Computed values

We ran AM05 on TiVO₄ (010) [Cmmm] (film thickness 6.5 Å) and found that its electron work function is 5.0 eV. When a sheet of ZrTiSe4 is calculated with MS2, the electron work function is 5.4 eV. When the (11-20) surface of IrPd2NiSi2 [P3m1] (7.9 Å film) is calculated with PBEsol, the electron work function is 4.9 eV. We ran HSE06 on Si substituting for Sc in a sheet of ScTeCl (under +1% of biaxial strain in its plane, 25% Si) (remark: doubtful: the run may have ended in a false, metastable or unconverged electronic or spin state) and found that its electron work function is 5.0 eV. We ran PBE on ScGa (110) [Pm-3m] (film thickness 9.5 Å) and found that its electron work function is 3.7 eV. We ran PBE on CsRb (110) [Pm-3m] (film thickness 20.3 Å) and found that its electron work function is 2.2 eV. When Pb₂CGe (11-20) [R3m] (film thickness 8.2 Å) is calculated with r²SCAN+SOC, the electron work function is 4.0 eV. We ran PBEsol on ZrN (10-10) [P6₃/mmc] (film thickness 5.5 Å) and found that its electron work function is 3.9 eV. In experiments on ZrN (Fm-3m), the work function is 3.9 eV.